| Crystal | Case | Method | Remark | Initial-state In 1s binding-energy shift (relative to its element's mean in the defect-free film) [eV] | Initial-state In 1s binding-energy shift (relative to the same atom without the defect) [eV] |
|---|---|---|---|---|---|
| amorphous 3:2:1 indium-gallium-zinc oxide | In atom (bonded to 5 O; to 6 O without the defect; 2.56 Å from the defect) at an O vacancy (charge 0; the missing O was bonded to 3 In and 1 Ga; nearest metals Ga at 1.6 Å, In at 2.0 Å, In at 2.6 Å, In at 2.6 Å and In at 3.6 Å) | r²SCAN | not checked against measurements; a learned potential made the glass; with the core hole its sign may differ | 0.27 | 0.27 |